First-principles data

the reactant complex of the gas-phase ligand exchange Ir(acac)(cod) + BH3 → IrH(cod) + BH2OC(CH3)(CHC(CH3)(O)), singlet; acac: acetylacetonate, cod: 1,5-cyclooctadiene by PBE0-D3(BJ)//ωB97X-D3(BJ) (remark: not checked against measurements) → enthalpy at 298 K with respect to the infinitely separated reactants -67.8 kJ/mol